Computed values

Q: What does r2SCAN meta-GGA give for a neutral Fe vacancy in elpasolite-type K2LiFeF6 (Fm-3m) (40-atom cell, from the pure elements) (remark: doubtful)?
A: The ΔE_f is 11.20 eV.

Q: What does MS1 give for an indium substitutional on tin (In_Sn) (next to 6 S) in Sn3PtS7Se (Cm, no. 8) (1 of 6 replaced) (remark: doubtful: it includes the strain energy of another functional's geometry)?
A: The energy of substitution is 0.81 eV.

Task: estimate the DFT (PBEsol) result for the (101) surface of CrNi5 (P4/mmm) (9.5 Å film).
Answer: DOS within ~0.2 eV of E_F 1.613 states/eV per atom and maximum atom-resolved spin moment 0.717 μ_B

Q: What does optPBE-vdW give for Mg2Pt9Sb (P4/mmm)?
A: The DOS within ~0.4 eV of E_F is 0.656 states/eV per atom.